DFT results

At the r2SCAN+rVV10 level, Mn3VS4 in R-3m shows a density of 4.27 g/cm³, an energy above competing phases of 35 meV/atom and a cohesive energy of 4.58 eV/atom.
According to r2SCAN+rVV10, Ga4Cr5Se12 in P2/m has a density of 5.29 g/cm³, an energy above competing phases of 50 meV/atom, a cohesive energy of 3.74 eV/atom and a states at Fermi level of 0.25 per eV per atom.
According to r2SCAN, HgRh2S4 in Fd-3m has a density of 6.67 g/cm³, an energy above competing phases of -26 meV/atom and a cohesive energy of 3.85 eV/atom.
According to r2SCAN, AgMg2GaS4 in I-42m has a density of 3.33 g/cm³, an energy above competing phases of 12 meV/atom and a cohesive energy of 3.76 eV/atom.
According to r2SCAN, Sr15SnW8O40 in P1 has a density of 6.58 g/cm³, an energy above competing phases of 30 meV/atom and a cohesive energy of 6.13 eV/atom.
At the r2SCAN level, Hf3ZnC2Bi in P2/m shows a density of 11.61 g/cm³, an energy above competing phases of 24 meV/atom, a cohesive energy of 6.16 eV/atom and a states at Fermi level of 0.20 per eV per atom.
At the r2SCAN level, YPd2Al3 in P6/mmm shows a density of 6.08 g/cm³, an energy above competing phases of -36 meV/atom, a cohesive energy of 4.76 eV/atom and a states at Fermi level of 0.37 per eV per atom.
According to r2SCAN, Ca4GeSi in P4/mmm has a density of 2.36 g/cm³, an energy above competing phases of -1 meV/atom and a cohesive energy of 3.45 eV/atom.
At the r2SCAN-L level, Ba2Pt3Ag6Cd8 in R-3m shows a density of 9.61 g/cm³ and a states at Fermi level of 0.49 per eV per atom.
At the r2SCAN level, Hf5W3O19 in P-1 shows a density of 7.63 g/cm³, an energy above competing phases of 38 meV/atom and a cohesive energy of 7.16 eV/atom.
At the r2SCAN level, Ba2CaO2I2 in I4/mmm shows a density of 5.10 g/cm³, an energy above competing phases of 84 meV/atom and a cohesive energy of 4.66 eV/atom.
At the r2SCAN level, K2CdO2 in Pbcn shows a density of 3.88 g/cm³, an energy above competing phases of -22 meV/atom and a cohesive energy of 2.99 eV/atom.
At the r2SCAN0 level, Mg15NiO16 in P42/mmc shows a density of 3.82 g/cm³.
At the r2SCAN level, LiZn5Ti12O30 in Cm shows a density of 4.19 g/cm³, an energy above competing phases of 55 meV/atom and a cohesive energy of 6.00 eV/atom.
According to PBEsol, Co6Ir2Ga7Al2 in P-3m1 has a density of 9.88 g/cm³, an energy above competing phases of 58 meV/atom and a states at Fermi level of 0.31 per eV per atom.
According to r2SCAN, α-silver(II) sulphate in C2/c has a density of 4.30 g/cm³, an energy above competing phases of -19 meV/atom and a cohesive energy of 3.88 eV/atom.
According to r2SCAN+rVV10, RbAg2I3 in Pnma has a density of 5.12 g/cm³, an energy above competing phases of 7 meV/atom and a cohesive energy of 2.67 eV/atom.
According to r2SCAN+rVV10, Cs2VSbSeS4 in Pnma has a density of 3.52 g/cm³, an energy above competing phases of 19 meV/atom and a cohesive energy of 3.75 eV/atom.
According to r2SCAN, Pd5Ge3 in C2/c has a density of 10.05 g/cm³, an energy above competing phases of 83 meV/atom, a cohesive energy of 4.43 eV/atom and a states at Fermi level of 0.33 per eV per atom.
According to r2SCAN, ZnGa2SiAs4 in I-42m has a density of 5.00 g/cm³, an energy above competing phases of 1 meV/atom and a cohesive energy of 3.28 eV/atom.
According to r2SCAN+rVV10, Rb7Hg4TlTe4 in P-43m has a density of 5.85 g/cm³ and a cohesive energy of 2.13 eV/atom.
According to r2SCAN+U, ZnMo2O4 in C2/c has a density of 6.06 g/cm³.
At the r2SCAN level, PbLa2S4 in I-42d shows a density of 5.95 g/cm³, an energy above competing phases of 14 meV/atom and a cohesive energy of 5.19 eV/atom.
At the r2SCAN+rVV10 level, Cs2AgUBr6 in I4/m shows a density of 5.01 g/cm³, an energy above competing phases of 87 meV/atom and a cohesive energy of 3.60 eV/atom.